Calculated properties

Crystal & Symmetry & System & expt. & Method & Remark & Result \\
\hline
zinc blende indium(III) antimonide & - & under uniaxial strain of +2% in the [110] direction & unstrained InSb (ZnS type, F-43m): band gap 0.17 eV (298 K) & HSE06 & doubtful: the k-mesh, or the interpolation on it, may be too coarse & calculated minimum direct band gap 0.254 eV; longitudinal stress in uniaxial tension (+) or compression (−) 1.515 GPa \\
CaAg2GeS4 & I222 & under uniaxial strain of -0.75% in the [100] direction & - & GW (G0W0@HSE06) & - & calculated minimum direct band gap 2.301 eV \\
Na2ScSbTe4 & P2/m & - & - & PBEsol & - & calculated minimum direct band gap 1.107 eV \\
hexagonal La2O3 & P-3m1 & +2% uniaxial strain along [1-100], other dimensions held & La2O3 (C-form, Ia-3): optical gap 5.6 eV (film, onset of strong absorption, UV absorption edge) & HSE06 & - & calculated minimum direct band gap 5.401 eV \\
Be4SO3 & Amm2 & biaxially strained by +2% in the (001) plane & - & TASK & - & calculated minimum direct band gap 4.816 eV \\
lithium vanadium telluride LiVTe2 & P63/mmc & biaxially strained by -1% in the (0001) plane & - & HSE06 & - & calculated minimum direct band gap 0.719 eV; strain energy 1.768 meV per atom; average in-plane stress (σxx + σyy)/2 (tensile > 0) -1.345 GPa \\
InNH2 & P3m1 & - & - & HSE06+D3(BJ) & - & calculated minimum direct band gap 3.110 eV \\
gallium aluminum nitride GaAlN2 & R-3m & - & - & HSE03 & - & calculated minimum direct band gap 4.041 eV \\
Na3BiS4 & I-42m & - & - & GW (G0W0@r2SCAN) & - & calculated minimum direct band gap 3.175 eV \\
yttrium thallium selenide YTlSe2 & P63/mmc & +2% equibiaxial strain in (0001), other strain components zero & - & HSE06 & - & calculated minimum direct band gap 2.717 eV \\
Hf2PtNiGe2 & R3m & on the lattice of Ti2PtNiGe2 & - & evGW0@r2SCAN & - & calculated minimum direct band gap 1.760 eV \\
indium gallium aluminum antimonide InGa2Al2Sb5 & I-4m2 & - & - & HSE06 & - & calculated minimum direct band gap 0.984 eV \\
distrontium germanide & Fm-3m & - & - & DD-RSH-CAM & - & calculated minimum direct band gap 0.794 eV \\
MgP2O6 & C2/m & - & - & rMS-RPBEl & - & calculated minimum direct band gap 5.598 eV \\
InSbS4 & P2/m & under uniaxial strain of -0.5% in the [010] direction & - & r2SCAN+rVV10 & - & calculated minimum direct band gap 1.031 eV \\
CdZn2SeTe2 & Imm2 & - & - & DD-RSH-CAM & - & calculated minimum direct band gap 2.214 eV \\
yttrium scandium tungsten oxide YSc5WO12 & P1 & - & - & DD-r2SCANH & - & calculated minimum direct band gap 5.471 eV \\
Ca4Cd2SbAsBi2 & Cm & on the lattice of Ca4Zn2SbAsBi2 & - & evGW0@r2SCAN & - & calculated minimum direct band gap 1.026 eV \\
Zn8SSe7 & P3m1 & - & - & CAM-B3LYP & - & calculated minimum direct band gap 5.038 eV \\
germanium(IV) sulfide & I-42d & biaxially strained by +2.4% in the (110) plane & - & PBEsol & - & calculated minimum direct band gap 2.531 eV \\
Sr6Bi3IBr2 & C2/m & +1.5% biaxial strain in the (001) plane & - & optB88-vdW & - & calculated minimum direct band gap 0.576 eV \\
zirconium tin oxide Zr3SnO8 & P-43m & - & - & LDA (VWN) & - & calculated minimum direct band gap 4.112 eV \\
PNO & P32 & - & - & r2SCAN & - & calculated minimum direct band gap 6.477 eV \\
rubidium actinium telluride RbAcTe2 & P63/mmc & - & - & DD-PBE0 & - & calculated minimum direct band gap 3.356 eV \\